compound	system	method	remark	electronic adsorption energy ΔE_ads, exothermic negative [eV]
dried amorphous SiO₂ with strained, exposed Si sites, 1.4 free OH/nm² and adsorbed GeH₄	coverage 0.69 per nm², intact	RPBE-D3//r²SCAN+rVV10	the same calculation in r2SCAN+rVV10 missed its lab check; one small patch, and a learned potential made the glass; the surface is metastable, as it has a lower form	-0.29